At the r2SCAN level, the 13 O atoms (those within 4 Å of the defect) at an O vacancy (charge +2; the missing O was bonded to 1 In and 3 Zn; nearest metals Zn at 1.9 Å, Zn at 2.1 Å, In at 2.6 Å, Zn at 2.9 Å and Ga at 3.3 Å) in InGaZnO₄ (amorphous, quench rate = 270 K/ps) (remark: not checked against measurements; a learned potential made the glass; includes a lasting rearrangement of the glass; without the cell's charged background, about 0.2 eV higher per unit of positive charge) shows an initial-state contribution to the mean oxygen 1s binding-energy shift from the same atoms in the absence of the defect of -0.13 eV.